Computed values

compound  system  functional  remark  Bader charge of In (at the start of migration) [e]  net spin moment (at the start of migration) [μB]  distance from In to its nearest atom (at the start of migration) [Å]  strain energy of the glass (at the start of migration) [eV]
In_i in amorphous Si3N4  total charge +1, sample mean over the set of cells  r²SCAN  a learned potential made the glass; the guest binds to a flaw of the glass in some cells  0.90  0  2.30  1.34